DFT results

Within PET-MAD-S 1.6 (machine-learned potential), MoSi₂C₃ (space group P3m1, trigonal) is found to have an incompressibility of 210 GPa.
Ag₁₀Cu₂Sn₃Sb (space group Pm, monoclinic) was studied in MACE-MPA-0 (machine-learned potential), where its incompressibility equals 69 GPa.
Within MACE-MPA-0 (machine-learned potential), Ag₃Cu₃Sn₂ (space group Pmm2, orthorhombic) is found to have an incompressibility of 78 GPa.
PtNi3GeSi3 (space group Pm) was studied in MACE-MPA-0 (machine-learned potential), where its incompressibility equals 158 GPa.